Simulation summary

With r²SCAN ΔSCF, we obtain for interstitial O next to interstitial O in InGaZnO4 (P2/m) (Ga and Zn ordered in rows, charge -2, on the O site with 2 Ga at 1.89 to 1.90 Å and 2 Zn at 1.99 to 2.34 Å, atom: O with 1 O at 1.50 Å, 1 Ga at 1.91 Å and 2 Zn at 2.08 to 2.23 Å, part of the defect) (remark: such values missed their lab check) an O 1s BE shift referenced to the mean over O sites in the pristine host of 0.84 eV, an initial-state O 1s binding-energy shift with respect to the O site average in the pristine crystal of 0.59 eV and a final-state contribution to the O 1s core-level shift relative to the average over O sites in the perfect crystal of 0.25 eV.